amorphous InGaZnO4, Zn atom (bonded to 3 O; 3.86 Å from the defect) at an O vacancy holding one H (charge -1; as H on metal; the missing O was bonded to 3 In and 1 Zn; nearest metals Zn at 1.6 Å, In at 1.9 Å, In at 2.4 Å, In at 2.4 Å and Ga at 3.5 Å) by LAK on r2SCAN geometries (remark: such values missed their lab check; a learned potential made the glass; metals trap two of the electrons, and in HSE06 such forms are almost never as stable as charge +1) -> ⁶⁷Zn quadrupole coupling constant (C_Q) 50.3 MHz